According to r²SCAN+rVV10, MnY2Te4 (space group Fd-3m) has a field gradient Vzz (Y) of 1.52 ×10²¹ V/m², a field gradient's asymmetry (Y) of 0.00, a field gradient Vzz (Mn) of 0.01 ×10²¹ V/m², a field gradient's asymmetry (Mn) of 0.46, a quadrupole coupling size (Mn) of 0.078 MHz and a highest NQR line (Mn) of 0.022 MHz.
At the DFT-HSE06 level, ZrPb2F8 (space group Pnma) shows a calculated band gap of 7.0 eV.